DFT results

crystal, system, functional, remark, result
amorphous In-Ga-Zn-O (In:Ga:Zn = 1:3:2), "O atom (bonded to 1 In and 3 Ga at 1.86 to 2.30 Å), sample 1, generated by quenching, no defect introduced", LAK on r2SCAN geometries, "such values missed their lab check; a learned potential made the glass; the sign means little, as η is near 1", electric quadrupole coupling constant C_Q of the O-17 nucleus 2.21 MHz
reaction Ir(C2H4)2(Cp)* → Ir(cyclo[CCHCHCHCH])(C2H4)2* + H* on Al/Ir-terminated IrAl(110), -, harmonic transition-state theory on rev-vdW-DF2, this method missed its lab check on barriers, "lg(k_fwd/s⁻¹) at 200 °C 12.7; lg(k_fwd/s⁻¹) at 300 °C 12.6; lg(k_fwd/s⁻¹) at 400 °C 12.6; log10(k_rev/s⁻¹) at 300 °C, per site at unit coverages -5.1; log10 of the reaction probability per gas-surface collision at 300 °C -0.1"
the gas-phase reaction SiCl3OH → SiCl2O + HCl, -, ωB97M-V//PBE0-D3(BJ), not checked against measurements, "heat of reaction, ΔH, at 298 K 285.3 kJ/mol"
step in which adsorbed CH₂NC(CH₃)NC and adsorbed O react to give adsorbed CHNC(CH₃)NC and adsorbed OH on Ni(111), -, harmonic transition-state theory on RPBE//rev-vdW-DF2, -, "log10 of the site-normalized forward rate constant in s⁻¹ at unit coverages, 200 °C 0.5; log10 of the site-normalized forward rate constant in s⁻¹ at unit coverages, 300 °C 2.7; log10 of the site-normalized forward rate constant in s⁻¹ at unit coverages, 400 °C 4.3; log10(k_rev/s⁻¹) at 300 °C, per site at unit coverages 3.5"